Computed values

1. Cd2IrNa3O6 (space group C2/m, no. 12): HSE06 calculated minimum direct band gap 1.30 eV
2. Cr3NiSb4 (space group Fmm2): r2SCAN total magnetic moment per atom 0.00 μ_B/atom
3. Lu4Pb2RbTe3 (space group R-3m, no. 166): r2SCAN formation enthalpy -1.08 eV atom⁻¹
4. Li47N11Te7 (space group Cm, no. 8): r2SCAN formation enthalpy -0.69 eV atom⁻¹
5. O12Ti7 (space group P-6, no. 174): PBE total magnetic moment per atom 0.00 μ_B/atom
6. Cr3Ni3P2Si (space group P-62m, no. 189): r2SCAN total magnetic moment per atom 1.05 μ_B/atom
7. Cu2InGaTe4 (space group I-4): r2SCAN formation enthalpy -0.35 eV atom⁻¹
8. B3CaPt6 (space group P-6m2, no. 187): r2SCAN volume 15.6 Å^3/atom
9. AlCdLu (space group P-3m1, no. 164): r2SCAN total magnetic moment per atom 0.00 μ_B/atom
10. Cs4Pb4Pd (space group I-4, no. 82): r2SCAN crystal density 5.16 g/cc, energy relative to the most stable decomposition products 47 meV per atom, cohesive energy of the solid 2.35 eV atom⁻¹
11. ZrNb5Ru4 (space group P2/m), no spin: r2SCAN volume 16.4 Å^3/atom
12. CdNa2Se2 (space group P2/m, no. 10): r2SCAN r2SCAN-calculated ε_inf 4.93
13. As4CaNaNi4 (space group P4/mmm, no. 123): r2SCAN+rVV10 crystal density 6.20 g/cc, energy relative to the most stable decomposition products 3 meV per atom, cohesive energy of the solid 4.08 eV atom⁻¹, D(EF) 0.52 per eV per atom
14. GdAl2 (space group P63/mmc): r2SCAN volume 20.5 Å^3/atom
15. Co3FeS4 (space group P-42m, no. 111): r2SCAN (remark: the magnetic order is undecided) total magnetic moment per atom 0.00 μ_B/atom
16. Na2V3O6 (space group C2/m): PBE volume 10.9 Å^3/atom
17. CuF7Ni (space group P-1, no. 2): PBE crystal density 4.00 g/cc, energy relative to the most stable decomposition products 32 meV per atom, cohesive energy of the solid 3.11 eV atom⁻¹, D(EF) 0.65 per eV per atom
18. LiMoNbO6 (space group P-421m, no. 113): PBE formation enthalpy -2.29 eV atom⁻¹
19. F6Li4Zn (space group C2, no. 5): r2SCAN formation enthalpy -2.99 eV atom⁻¹
20. inverse Heusler CoFe2Si (space group F-43m, no. 216): PBE volume 11.0 Å^3/atom
21. ErMg3 (space group Fm-3m, no. 225): PBE crystal density 4.11 g/cc, energy relative to the most stable decomposition products -5 meV per atom, D(EF) 0.53 per eV per atom
22. CaCu2MnO6 (space group C2/m, no. 12): r2SCAN+U total magnetic moment per atom 0.00 μ_B/atom
23. Ce3Ru7Si6 (space group Cmmm, no. 65): r2SCAN formation enthalpy -0.85 eV atom⁻¹
24. I3SnTl (space group Cmcm, no. 63): r2SCAN+rVV10 bulk modulus B0 23 GPa